First-principles data

Ir3TiSi3Ge in Pm, no. 6
functional: PBE
mean distance between the Ir site and its first-shell neighbors: 2.628 Å